DFT results

## tetragonal Ca₃ScIn₄ (P4/mmm, #123)
r²SCAN results
Sc 3d electron count per atom (filled states): 1.8
E_F-referenced center of mass of the occupied Sc 3d partial DOS: -1.60 eV
In 5s electron count per atom (filled states): 1.5
E_F-referenced center of mass of the occupied In 5s partial DOS: -5.45 eV
In 5p electron count per atom (filled states): 2.7
E_F-referenced center of mass of the occupied In 5p partial DOS: -1.85 eV

## cubic Fr₂YbAgCl₆ (Fm3̄m, #225)
r²SCAN+rVV10 results
band center ε_3p − E_VBM of occupied Cl states: -2.14 eV

## RaBi6O4(PO4)4 (P-1)
r²SCAN results
enthalpy of formation: -2.07 eV/atom

## BaSr2Mg2In2 (R-3m)
r²SCAN results
ρλ product along the least favorable axis: 73.2 ×10⁻¹⁶ Ω m²

## triclinic AgMnS₂ (P1̄, #2)
r²SCAN results
mean Mn spin moment together with the spin it induces in its surroundings: 3.92 Bohr magnetons

## orthorhombic LaNi₃Pt₂ (Cmmm, #65)
r²SCAN results
nearest-neighbour Ni–Ni distance: 2.41 Å
NN Ni–Pt separation: 2.56 Å
NN La–Ni separation: 3.01 Å

## CsLiSnSe2 (C2/m)
r²SCAN+rVV10 results
computed band-gap energy: 1.54 eV

## AlP3O9 (P-3c1)
r²SCAN results
conduction-band density-of-states effective mass: 0.53 m_e
conduction-band effective DOS at room temperature: 9.8e+18 cm⁻³
energy difference between the first and second conduction bands: 1.14 eV
effective mass (holes): 5.1 m_e
DOS effective mass m*_DOS (holes): 8.2 m_e
effective valence band density of states (300 K): 5.9e+20 cm⁻³

## BaCu(SeO3)2 (P21/c)
r²SCAN results
effective valence band density of states (300 K): 3.8e+20 cm⁻³
ΔE to next VB (same spin): 0.00 eV
depth of the opposite-spin valence-band top below the VBM: 0.13 eV

## Na6MgBr8 (Fm-3m)
r²SCAN+rVV10 results
Br 4p electron count per atom (filled states): 5.7
band center ε_4p − E_VBM of occupied Br states: -0.95 eV

## Mg6AuGa (I4/mmm)
r²SCAN results
enthalpy of formation: -0.18 eV/atom

## trigonal V₂W₄Mo₃ (P3̄m1, #164)
r²SCAN results
ρλ product along the least favorable axis: 9.91 ×10⁻¹⁶ Ω m²

## orthorhombic TaW₁₄Mo (Cmmm, #65)
r²SCAN results
nearest-neighbour W–W distance: 2.73 Å
NN Ta–W separation: 2.75 Å
NN W–Mo separation: 2.75 Å

## monoclinic CaYIr (C2/m, #12)
r²SCAN results
stiffness coefficient c46: -2.0 GPa

## Ta2Mn2Ir2GaAl (P-4m2)
r²SCAN results
Pugh's ductility index (B/G): 1.89
speed of longitudinal sound waves: 5.55 km/s
sound velocity v_T (shear mode): 3.09 km/s
Debye velocity: 3.44 km/s
Debye temperature (Θ_D): 424 K
κ_min: 1.1 W/m·K

## monoclinic Ba₆AsP₂Cl₃ (C2/m, #12)
r²SCAN+rVV10 results
hole band mass in a direction inclined at 6° to [100]: 3.5 m_e
b-axis hole mass m_h,b: 4.0 m_e
hole effective mass at 6° from the normal to the ab plane: 14 m_e